Calculated properties

Within ωB97X-D3(BJ), gaseous NiH(SH)(CO)3 (remark: a species has a lower, rearranged form) is found to have a dipole moment of 2.75 D.
gaseous Ti(acac)Cl3 (acac: acetylacetonate) was studied in ωB97X-D3(BJ), where its dipole moment equals 7.72 D.
Within ωB97X-D3(BJ), gaseous Ga(OH)2F is found to have a dipole moment of 0.75 D.